Within PBEsol, BaSrAu₂P₂ (space group Pmm2) (2:2 superlattice) is found to have a calculated electronic band gap of 0.0 eV.